Simulation summary

ordered Ba<sub>0.5</sub>Sr<sub>0.5</sub>MgPH in No. 156, 1:1 superlattice by LDA → hole mass (harmonic mean over directions) 0.482 m_e
Cs<sub>6</sub>TeSe<sub>5</sub> in No. 157 by PBEsol → hole mass (harmonic mean over directions) 1.243 m_e, highest zone-centre vibration of the computed cell 252.6 cm⁻¹, median energy of the optical transitions 5.311 eV